DFT results

* Sc2Se3 (R-3), neutral Sc interstitial, 40-atom cell: HSE06 hybrid DFT theoretical widest gap near the Fermi level 1.423 eV, theoretical gap between filled and empty levels 0.000 eV [expt.: undoped Sc2Se3 (Fddd): band gap 2.13 eV]
* 2H-ScCuO2 (P63/mmc), Pt substituting for Cu, 1 in 8: HSE06 hybrid DFT theoretical widest gap near the Fermi level 1.747 eV, theoretical gap between filled and empty levels 0.527 eV, net spin moment of the cell 1 μB, largest spin moment on one atom 0.318 μB [expt.: undoped ScCuO2 (phase not stated): optical gap 3.3 eV]
* Zn4Cd2MgO7 (Cm), neutral oxygen vacancy (V_O) (site 4 of 7), 42-atom supercell: r2SCAN meta-GGA theoretical widest gap near the Fermi level 1.039 eV, theoretical gap between filled and empty levels 1.039 eV
* MgRb3H5 (I4/mcm), indium-for-magnesium substitution (In_Mg), 1/4 substitution: r2SCAN meta-GGA theoretical widest gap near the Fermi level 3.282 eV, theoretical gap between filled and empty levels 0.000 eV